DFT results

DFT-r2SCAN run on IrIn2BiO8 (space group Cmmm), +0.8% biaxial strain in the (001) plane finished: maximum distance from In to its first-shell neighbors = 2.208 Å, lattice strain perpendicular to the (001) planes = -0.506 %
DFT-r2SCAN run on In3 Pt7 (space group C2/m, monoclinic), [010] axis strained uniaxially by -0.8% finished: maximum distance from In to its first-shell neighbors = 3.118 Å, ⟨ε_⊥⟩ = 0.328 %
DFT-r2SCAN run on In₂Si₂O₇ (indium pyrosilicate) (space group P2₁/m, monoclinic), [100] axis strained uniaxially by +1.5% finished: maximum distance from In to its first-shell neighbors = 2.511 Å, ⟨ε_⊥⟩ = -0.534 %
DFT-HSE06 run on InVO4 (space group Cmcm) finished: maximum distance from In to its first-shell neighbors = 2.184 Å
DFT-r2SCAN run on In4 Ni3 Pd1 Sr4 (space group Pm, monoclinic), +2% (010) biaxial strain finished: maximum distance from In to its first-shell neighbors = 2.961 Å, lattice strain perpendicular to the (010) planes = -2.396 %
DFT-HSE06 run on In2Al3As3Sb2 (space group Imm2) finished: maximum distance from In to its first-shell neighbors = 2.764 Å
DFT-r2SCAN run on Al2 Cu4 Ga1 In1 S8 (space group Amm2, orthorhombic), [100] axis strained uniaxially by -2% finished: maximum distance from In to its first-shell neighbors = 2.463 Å, ⟨ε_⊥⟩ = 0.622 %
DFT-PBEsol run on In₂Se (diindium selenide) (space group Fmm2, orthorhombic) finished: maximum distance from In to its first-shell neighbors = 3.132 Å
DFT-r2SCAN run on Ni2In (space group Pnma), +1% uniaxial strain along [001] finished: maximum distance from In to its first-shell neighbors = 3.011 Å, ⟨ε_⊥⟩ = -0.338 %
DFT-r2SCAN run on Al3 In3 Rh2 (space group Pmc2₁, orthorhombic), under 6 GPa finished: maximum distance from In to its first-shell neighbors = 3.349 Å, volume change = -4.994 %
DFT-r2SCAN run on In2Te (space group Fmm2), +5.4% shear strain between [100] and [010] (remark: doubtful) finished: maximum distance from In to its first-shell neighbors = 3.280 Å
DFT-r2SCAN run on Al1 In4 Mg2 Sn4 Zn1 (space group I222, orthorhombic) finished: maximum distance from In to its first-shell neighbors = 3.353 Å
DFT-r2SCAN run on In2 Ir1 (space group Fddd, orthorhombic), +1.5% (001) biaxial strain finished: maximum distance from In to its first-shell neighbors = 3.168 Å, lattice strain perpendicular to the (001) planes = -1.183 %
DFT-r2SCAN run on In3Ga4AlAs8 (space group Pm), +2% biaxial strain in the (010) plane finished: maximum distance from In to its first-shell neighbors = 2.677 Å, lattice strain perpendicular to the (010) planes = -1.121 %
DFT-HSE06 run on brownmillerite Sr2In2O5 (space group Ima2), -1.5% uniaxial strain along [010] finished: maximum distance from In to its first-shell neighbors = 2.274 Å, ⟨ε_⊥⟩ = 0.500 %
DFT-r2SCAN run on Bi2 In1 O6 Y1 (space group Pc, monoclinic), +2.4% (001) biaxial strain finished: maximum distance from In to its first-shell neighbors = 2.273 Å, lattice strain perpendicular to the (001) planes = -2.641 %